First-principles data

ordered Al0.25In0.75Te [I422, #97] by GGA-PBEsol (remark: doubtful: the cell and its end members may not have kept one structure) => energy of mixing from InTe and AlTe in the I4/mcm structure 83.44 meV/atom